Simulation summary

compound	system	theory	remark	quadrupole coupling C_Q of ¹¹⁵In [MHz]	field-gradient asymmetry η
amorphous indium gallium oxide with an atomic In:Ga ratio of 3:1	In atom (neighbours O at 2.09, 2.15, 2.17, 2.24 and 2.39 Å; H at 1.82 Å; nearest metal In at 3.20 Å; 1.82 Å from the defect) at interstitial H (charge -1; as H on metal; nearest metals In at 1.8 Å, In at 1.9 Å, Ga at 2.8 Å, Ga at 3.0 Å and Ga at 3.7 Å)	r2SCAN meta-GGA	such values missed their lab check, which had only other elements; a learned potential made the glass; usually not the lowest form at this charge	86	0.28